At the r2SCAN level, a Ga atom (bonded to 4 O; 3.32 Å from the defect) at an O vacancy holding one H (charge +1; as H on metal; the missing O was bonded to 3 Ga; nearest metals Ga at 1.6 Å, Ga at 2.7 Å, Ga at 3.2 Å, Ga at 3.4 Å and Zn at 3.4 Å) in amorphous Ga-Zn mixed oxide with a molar Ga-to-Zn ratio of 2:1 (remark: not checked against measurements; a learned potential made the glass; without the cell's charged background, about 0.2 eV higher per unit of positive charge; with the core hole its sign may differ) shows an initial-state gallium 1s core-electron binding energy minus its mean value in the film without defects of 0.13 eV and an initial-state contribution to the Ga 1s binding energy shift, referenced to the same atom with no defect present of 0.03 eV.

At the rev-vdW-DF2 level, the band of the W-F stretch of F bonded to Mo and W (2 modes per cell) at the reacting site after the step WF6 → WF5* + F* on bare Mo(110) (1.1 nm² cell) (remark: the product may have lower forms) shows a mean bond distance of the stretching bonds of 1.993 Å.

At the PBEsol + defect scattering theory level, the Cl interstitial (Cl_i) in PtSi (Pnma) (having pushed one Pt off its site) (remark: not checked against measurements; the crystal distorts easily, so it may depend on the cell; less reliable, as a host atom has left its site; may depend on the cell's size) shows an average residual resistivity per at.% over crystal directions, dilute limit of 68.5 μΩ cm per at.%, a residual resistivity increase per at.% of defects along [100], dilute limit of 71.7 μΩ cm per at.%, a specific residual resistivity along the b axis (dilute limit) of 62.2 μΩ cm per at.% and a dilute-limit defect resistivity per at.% for current along c of 71.7 μΩ cm per at.%.

According to PBEsol on HSE06 geometries, a Sc–H defect pair (Sc_Hf–H_i) in ferroelectric orthorhombic HfO2 (charge -1, spin 1/2, about C1 symmetry, nucleus: Hf with 7 O at 2.04 to 2.26 Å, 2.6 Å from the atom with the most spin) (remark: hardly checked against measurements for such a metal; this charge is never the stable one; the electron may be partly the host's own; the orbital term is left out, and may be large; the isotropic part lacks core polarization) has a ¹⁷⁷Hf isotropic hyperfine parameter a_iso of 15.0 MHz and a ¹⁷⁷Hf anisotropic hyperfine parameter b (A∥ = a + 2b) of 8.97 MHz.

According to HSE06 on r2SCAN geometries, an O atom (bonded to 4 Zn at 1.90 to 2.12 Å) in amorphous In-Zn mixed oxide with a molar In-to-Zn ratio of 1:2 (defect-free, quenched sample 4) (remark: such values missed their lab check; a learned potential made the glass) has a ¹⁷O quadrupole coupling constant (C_Q) of -3.09 MHz.

According to ωB97M-V//ωB97X-D3(BJ), the gas-phase dissociative electron attachment e⁻ + MoO2(NH2)(iPr-amd) → MoO(NH2)(iPr-amd) + O⁻ (iPr-amd: N,N'-diisopropylacetamidinato) (remark: not checked against measurements; far from the other functionals) has a thermochemical onset at 0 K of 3.98 eV.

At the RPBE//r2SCAN+rVV10 level, the etch step (*N)3Si(NH2) + HF(g) → (*N)2SiF(NH2) + *NH (HF breaking the Si-N back bond) on a-Si3N4 (NH2 areal density = 4.3 nm⁻², NH areal density = 4.3 nm⁻²) (at the Si that starts bonded to N at 1.73, N at 1.73, N at 1.79 and N at 1.79 Å, whose 1.79 Å bond breaks, 1.16 nm² cell) (remark: r2SCAN+rVV10 missed its lab check on barriers; a higher saddle may lie on the way; its edge-sharing tetrahedra may be unusually reactive; one patch of a glass that a learned potential made; one site of one small amorphous model; the product has a lower form; the surface is metastable, as it has a lower form) shows a backward activation energy E_a,b of 1.77 eV.

According to harmonic transition-state theory on r2SCAN+rVV10//rev-vdW-DF2, the elementary step RhCl(CO)₂* → RhCl(CO)* + CO* on Rh(111) at an Al precoverage of 11.9 nm⁻² (cell cross-section 1.01 nm^2) (remark: the same calculation in rev-vdW-DF2 missed its lab check on clean surfaces' barriers; the search may have missed a lower arrangement of the layer; the slab's lower magnetic state isn't used; may be too fast, as any rise to the separated fragments isn't counted) has a log₁₀ of the surface reaction probability per collision from the gas phase at 300 °C of 0.0.

At the r2SCAN level, substitutional Sc on the In site (ScIn) in ordered In0.125Al0.875N (Cm) (an ordered alloy) shows a number of unpaired spins in charge state +1 of 1 and a number of unpaired spins in charge state 0 of 0.0.

According to HSE06 on r2SCAN geometries, the F-43m InSb host with oxygen incorporated at 3.12% of the antimony lattice positions (4.5×10²⁰ cm⁻³) (periodic array of neutral dopants, at the undoped r2SCAN+rVV10 lattice, no spin-orbit coupling) (remark: not checked against measurements) has a calculated intrinsic band gap of the host material of 0.323 eV.

According to transition-state theory on r2SCAN+rVV10, the reaction Si2H6(g) → SiH3* + SiH3* (dissociative adsorption; SiH3 goes to the In adatom and SiH3 to the In rest atom) at an adatom and the nearest rest atom (bare In and bare In) on clean InN(0001)-2×2 with In adatoms (1.30 nm² cell) (remark: this method missed its lab check on barriers; a lower path may exist; its electronic state is in doubt; the surface has already gained unpaired spins) has a log10[k(400 °C)/s⁻¹], starting from the adsorbed state of 5.2, a log10[k(550 °C)/s⁻¹], starting from the adsorbed state of 6.5 and a log10[k(700 °C)/s⁻¹], starting from the adsorbed state of 7.4.

At the HSE06 level, Y,H-codoped monoclinic Hf0.5Zr0.5O2 (P21/c) with Y on 6.25% of cation sites and H on 3.12% of anion sites (stress-free, one quasi-random Hf15Zr15Y2O62H2 cell) (remark: not checked against measurements) shows a minimum pseudocubic lattice parameter of 5.157 Å, an intermediate pseudocubic lattice parameter of 5.188 Å and a length of the longest pseudocubic cell edge of 5.328 Å.